First-principles data

Hg₃Se₂Sn₂Te₃ (space group C2/m, no. 12) was studied in r2SCAN, where its average distance from the Hg site to its 6 nearest neighbors equals 3.024 Å.
PbHgSSe (space group P2/m) was studied in r2SCAN, where its average distance from the Hg site to its 6 nearest neighbors equals 2.931 Å.
Pb3Hg2Sn3S8 (space group Cm) was studied in PBEsol, where its average distance from the Hg site to its 6 nearest neighbors equals 2.799 Å.
Within HSE06, Hg₂Pb₃S₅ (space group C2/m, no. 12) is found to have an average distance from the Hg site to its 6 nearest neighbors of 2.891 Å.
Within r2SCAN, HgPb₂SeSn₃Te₅ (space group Cm, no. 8) is found to have an average distance from the Hg site to its 6 nearest neighbors of 3.203 Å.
Within r2SCAN, Hg3Sn3Se4Te2 (space group C2/m) is found to have an average distance from the Hg site to its 6 nearest neighbors of 3.001 Å.
HgMg₂O₃ (space group P2/m, no. 10) was studied in r2SCAN, where its average distance from the Hg site to its 6 nearest neighbors equals 2.330 Å.
Within r2SCAN, Hg₃Se₅TeZn₃ (space group C2/m, no. 12) is found to have an average distance from the Hg site to its 6 nearest neighbors of 2.862 Å.